Simulation summary

- delta-GaSe [P63mc], Al substituting for Se (site 3 of 4), 1 in 24: r²SCAN+D3(BJ) (remark: doubtful: the moment doesn't fit the electron count, so bands are partly filled on this k-mesh) net spin moment of the cell 0.750 μB, largest spin moment on one atom 0.111 μB
- trigonal Pb$_6$S$_5$Te [P$\bar{3}$m1], neutral vacancy on the Pb sublattice (site 2 of 3), 36-atom cell: r2SCAN (remark: doubtful: the moment doesn't fit the electron count, so bands are partly filled on this k-mesh) net spin moment of the cell 1.711 μB, largest spin moment on one atom 0.080 μB
- trirutile Ta$_2$VO$_6$, Te replacing Ta, 1 in 8: PBEsol (remark: not the ground state) net spin moment of the cell 11 μB, largest spin moment on one atom 1.881 μB
- orthorhombic ordered In$_{0.5}$Ga$_{0.5}$Se [Pmma], Cd replacing In, 1 in 8: DD-r²SCANH (remark: doubtful) net spin moment of the cell 0.500 μB, largest spin moment on one atom 0.085 μB
- wolframite-type zinc tungsten oxide, H replacing O (3-fold site), 1 in 16: LDA net spin moment of the cell 0.979 μB, largest spin moment on one atom 0.577 μB
- rhombohedral In$_5$Ga$_2$P$_7$ [R3m], Ge replacing Ga (site 2 of 2), 1 in 6: r²SCAN+D3(BJ) (remark: doubtful: the moment doesn't fit the electron count, so bands are partly filled on this k-mesh) net spin moment of the cell 0.750 μB, largest spin moment on one atom 0.101 μB
- V5S8 [C2/m], Br substituting for S (site 2 of 3), 1 in 16: r2SCAN net spin moment of the cell 19 μB, largest spin moment on one atom 2.000 μB
- InGa3P3Sb [P3m1], Zn substituting for Ga (next to 1 P and 3 Sb), 1 in 12: LDA (remark: doubtful) net spin moment of the cell 0.000 μB, largest spin moment on one atom 0.000 μB
- Rb2AgFeF6 [Fm-3m], Mg substituting for Ag, 1 in 4: r2SCAN (remark: not the ground state; doubtful) net spin moment of the cell 19 μB
- triclinic V$_4$O$_9$N [P1], close pair: rVV10 net spin moment of the cell 2 μB, largest spin moment on one atom 1.136 μB
- rhombohedral Mn$_3$FeS$_6$ [R$\bar{3}$], Ti replacing Mn (site 1 of 2), 1 in 9: HSE06 net spin moment of the cell 42 μB, largest spin moment on one atom 4.246 μB
- tetragonal CuPN$_2$ [I$\bar{4}$2d], Sc replacing Cu, 1 in 8: SCAN+rVV10 (remark: doubtful: the moment doesn't fit the electron count, so bands are partly filled on this k-mesh) net spin moment of the cell 1.678 μB, largest spin moment on one atom 0.647 μB
- CrAuSe4 [P2/m], neutral Au vacancy, 24-atom cell: r2SCAN (remark: doubtful) net spin moment of the cell 0.001 μB, largest spin moment on one atom 3.058 μB
- trigonal Hf$_2$TiSnS$_8$ [P3m1], neutral vacancy on the S sublattice (site 4 of 8), 36-atom cell: rVV10 (remark: doubtful: the moment doesn't fit the electron count, so bands are partly filled on this k-mesh) net spin moment of the cell 1.823 μB, largest spin moment on one atom 0.490 μB
- WMoSTe3 [P3m1], Br substituting for S (next to 3 Mo), 1 in 6: HSE06 (remark: doubtful: a missing or small moment may come from starting with too little spin, or none) net spin moment of the cell 0.000 μB, largest spin moment on one atom 0.000 μB
- orthorhombic magnesium silicon nitride, Lu replacing Mg, 1 in 8: optB86b-vdW net spin moment of the cell 0.925 μB, largest spin moment on one atom 0.295 μB
- orthorhombic ZrPdSi [Pnma], Mn replacing Pd, 1 in 8: r²SCAN+rVV10 net spin moment of the cell 3.049 μB, largest spin moment on one atom 3.363 μB
- monoclinic CsCr$_5$Se$_8$ [C2/m], neutral vacancy on the Cr sublattice (site 3 of 3), 28-atom cell: optPBE-vdW net spin moment of the cell 24 μB, largest spin moment on one atom 2.923 μB
- monoclinic Bi$_8$Te$_3$ [C2/m], Fe replacing Bi (site 4 of 4), 1 in 24: rVV10 net spin moment of the cell 3.057 μB, largest spin moment on one atom 2.680 μB
- trigonal Ba$_2$H$_3$Br [P$\bar{3}$m1], O replacing H (12-fold site), 16.7% O: PBEsol+D3(BJ) net spin moment of the cell 0.952 μB, largest spin moment on one atom 0.354 μB
- YScTi2O7 [C2], N substituting for O (site 3 of 4), 14.3% N: LAK net spin moment of the cell 1 μB, largest spin moment on one atom 0.578 μB
- tetragonal FeAlO$_4$ [I4$_1$md], neutral vacancy on the O sublattice (next to 2 Al and 1 Fe), 36-atom cell: r²SCAN-L (remark: not the ground state) net spin moment of the cell 18 μB, largest spin moment on one atom 2.895 μB
- GeS2 [I-42d], Zn substituting for Ge, 1 in 10: r²SCAN+rVV10 net spin moment of the cell 2 μB, largest spin moment on one atom 0.231 μB
- tetragonal CsRbBrI [P4/mmm], Te replacing I, 12.5% Te: LDA net spin moment of the cell 1 μB, largest spin moment on one atom 0.919 μB
- scheelite-type BaMoO4 [I41/a], Er substituting for Mo, 1 in 4: TASK net spin moment of the cell 6 μB, largest spin moment on one atom 3.048 μB
- triclinic Fe$_3$Nb$_3$SO$_{11}$ [P1], far pair: PBEsol+U (remark: not the ground state) net spin moment of the cell 30 μB, largest spin moment on one atom 4.388 μB
- VMo2TaS8 [P-6m2], neutral Ta interstitial, 36-atom cell: HSE06+D3(BJ) net spin moment of the cell 5.085 μB, largest spin moment on one atom 1.210 μB
- monoclinic SrZrGe$_2$O$_7$ [C2], N replacing O (site 3 of 4), 1 in 21: r²SCAN+D3(BJ)-ATM net spin moment of the cell 1 μB, largest spin moment on one atom 0.659 μB
- monoclinic CuZrBr$_6$ [C2], neutral vacancy on the Br sublattice (next to 1 Cu), 32-atom cell: r²SCAN+D3(BJ)-ATM net spin moment of the cell 3 μB, largest spin moment on one atom 0.481 μB
- orthorhombic HfTi$_2$GeO$_8$ [Immm], P replacing O (next to 1 Hf and 2 Ti), 1 in 32: r²SCAN+D3(BJ)-ATM net spin moment of the cell 1 μB, largest spin moment on one atom 0.487 μB
- rhombohedral Ba$_2$LaTaO$_6$ [R$\bar{3}$], Fe replacing Ta, 1 in 4: r²SCAN+rVV10 net spin moment of the cell 3 μB, largest spin moment on one atom 2.606 μB
- Ruddlesden-Popper Ba$_2$ZrO$_4$, Rh replacing Zr, 1 in 5: PBEsol+SOC net spin moment of the cell 0.954 μB, largest spin moment on one atom 0.534 μB, largest orbital moment on one atom, in size 0.472 μB